kesterite-type Ag₂ZnGeSe₄ / r2SCAN meta-GGA / percent change of axes for 1 percent of volume (a) 0.27 / percent change of axes for 1 percent of volume (c) 0.45
Ti5Si3 (P63/mcm) / r2SCAN meta-GGA / percent change of axes for 1 percent of volume (a) 0.30 / percent change of axes for 1 percent of volume (c) 0.40
orthorhombic Y₂HfO₅ (Pnma) / r2SCAN meta-GGA / percent change of axes for 1 percent of volume (a) 0.39 / percent change of axes for 1 percent of volume (b) 0.28 / percent change of axes for 1 percent of volume (c) 0.34
rhombohedral Hf₃TiN₄ (R-3m) / r2SCAN meta-GGA / percent change of axes for 1 percent of volume (a) 0.33 / percent change of axes for 1 percent of volume (c) 0.34
tetragonal MgMnGe (P4/nmm) / r2SCAN meta-GGA / percent change of axes for 1 percent of volume (a) 0.36 / percent change of axes for 1 percent of volume (c) 0.28
tetragonal NdB₄ (P4/mbm) / r2SCAN meta-GGA / percent change of axes for 1 percent of volume (a) 0.33 / percent change of axes for 1 percent of volume (c) 0.34
orthorhombic Zr₃GaO (Cmcm) / r2SCAN meta-GGA / percent change of axes for 1 percent of volume (a) 0.29 / percent change of axes for 1 percent of volume (b) 0.42 / percent change of axes for 1 percent of volume (c) 0.29
hexagonal Hf₆PtAl₂ (P-62m) / r2SCAN meta-GGA / percent change of axes for 1 percent of volume (a) 0.31 / percent change of axes for 1 percent of volume (c) 0.38